When a surface Mo atom (bonded to 10 Mo, and to N of the adsorbate; 0.2 Å above the adsorbate-free surface's top heavy atom; one of 3 alike) beside intact adsorbed Hf(NEt2)4 on Mo(110) (clean surface) (coverage 0.65 × 10¹⁴ cm⁻²) is calculated with PBEsol ΔSCF on r2SCAN+rVV10 geometries (remark: its lab check passed, but had no case like this), the E$_{B}$(Mo 3d5/2) (E$_{F}$ = 0, calibrated to one experimental line) is 227.78 eV and the E$_{B}$(Mo 3d5/2) − E$_{B}$(substrate Mo 3d5/2) is -0.12 eV.